With r²SCAN, we obtain for monoclinic lead zirconium titanium oxide (Pb2ZrTiO6) (Pm) an average Bader charge of Pb of 1.40 e, an average Bader charge of Zr of 2.64 e, an average Bader charge of Ti of 2.31 e and an average Bader charge of O of -1.29 e. With r²SCAN, we obtain for cubic Mg-Hf-Ir-Al compound MgHfIrAl (F-43m) an average Bader charge of Mg of 1.55 e, an average Bader charge of Hf of 1.33 e, an average Bader charge of Ir of -4.03 e and an average Bader charge of Al of 1.14 e. Calculations on Cd2P2Se6 (C2/m) with r2SCAN+rVV10 yield an average Bader charge of Cd of 0.86 e, an average Bader charge of P of 0.42 e and an average Bader charge of Se of -0.43 e. Calculations on trigonal Ba-Ca-Mg-In compound BaCaMg2In2 (P-3m1) with r²SCAN yield an average Bader charge of Ba of 1.22 e, an average Bader charge of Ca of 1.29 e, an average Bader charge of Mg of 1.13 e and an average Bader charge of In of -2.38 e. Calculations on orthorhombic lanthanum magnesium silicide (LaMgSi3) (Cmcm) with r²SCAN yield an average Bader charge of La of 1.37 e, an average Bader charge of Mg of 1.59 e and an average Bader charge of Si of -0.98 e. With r²SCAN, we obtain for trigonal Sr-Y-Al compound SrY3Al8 (P3m1) an average Bader charge of Sr of 1.14 e, an average Bader charge of Y of 1.41 e and an average Bader charge of Al of -0.67 e. Calculations on orthorhombic rubidium gallium aluminum sulfide (Rb2GaAlS4) (Fddd) with r2SCAN+rVV10 yield an average Bader charge of Rb of 0.85 e, an average Bader charge of Ga of 1.29 e, an average Bader charge of Al of 2.35 e and an average Bader charge of S of -1.33 e. Calculations on tetragonal Sr-Ag-Zn-Ga compound Sr2Ag4ZnGa3 (P-4m2) with r²SCAN yield an average Bader charge of Sr of 1.42 e, an average Bader charge of Ag of -0.65 e, an average Bader charge of Zn of 0.04 e and an average Bader charge of Ga of -0.09 e. With r2SCAN+rVV10, we obtain for orthorhombic Sr-Ca-Rh compound Sr2CaRh (Cmcm) an average Bader charge of Sr of 1.02 e, an average Bader charge of Ca of 0.69 e and an average Bader charge of Rh of -2.72 e. With r²SCAN, we obtain for orthorhombic Cu14 Ge1 Si1 (Amm2) an average Bader charge of Cu of 0.00 e, an average Bader charge of Ge of -0.07 e and an average Bader charge of Si of 0.05 e. With r²SCAN, we obtain for cubic Mg-Pt-Cu-In compound MgPtCuIn (F-43m) an average Bader charge of Mg of 1.62 e, an average Bader charge of Pt of -1.76 e, an average Bader charge of Cu of -0.30 e and an average Bader charge of In of 0.45 e. Calculations on orthorhombic C2H5Cl3O (Pca21) with r2SCAN+rVV10 yield an average Bader charge of C of 0.42 e, an average Bader charge of H of 0.19 e, an average Bader charge of O of -1.20 e and an average Bader charge of Cl of -0.19 e. Calculations on tetragonal Ca-Rh-Ag compound Ca3Rh2Ag (P4/mmm) with r²SCAN yield an average Bader charge of Ca of 1.28 e, an average Bader charge of Rh of -1.44 e and an average Bader charge of Ag of -0.94 e. Calculations on orthorhombic strontium calcium mercury arsenide (SrCaHgAs2) (Cmc21) with r2SCAN+rVV10 yield an average Bader charge of Sr of 1.44 e, an average Bader charge of Ca of 1.41 e, an average Bader charge of Hg of -0.23 e and an average Bader charge of As of -1.31 e. With r2SCAN+U, we obtain for orthorhombic sodium copper cobalt fluoride (NaCuCo2F8) (Cmmm) an average Bader charge of Na of 0.90 e, an average Bader charge of Cu of 1.64 e, an average Bader charge of Co of 1.66 e and an average Bader charge of F of -0.73 e. Calculations on rhombohedral zinc nickel oxide (ZnNi3O7) (R-3) with r2SCAN+U yield an average Bader charge of Zn of 1.41 e, an average Bader charge of Ni of 1.55 e and an average Bader charge of O of -0.87 e.